r2SCAN molecular dynamics predicts that the recoil ejection of H3O from the surface of a-HfO$_{2}$ dosed with 10.0 HBr per nm², starting from the bare surface (kick along the outward normal to the group H3O as a whole, which has no covalent bonds to the surface and whose O lies 1.36 Å below the highest atom, 1.19 nm² cell at 0 K, one trajectory after a recoil of 6.074 eV) (remark: a learned potential made the glass) has a magnetization integrated over the atomic spheres of the H$_{3}$O at 49.96 fs of 0.00 Bohr magnetons, a magnetization integrated over the atomic spheres of the H$_{3}$O at 58.13 fs of 0.00 Bohr magnetons, a magnetization integrated over the atomic spheres of the H$_{3}$O at 67.2 fs of 0.00 Bohr magnetons and a magnetization integrated over the atomic spheres of the H$_{3}$O at 76.55 fs of 0.00 Bohr magnetons.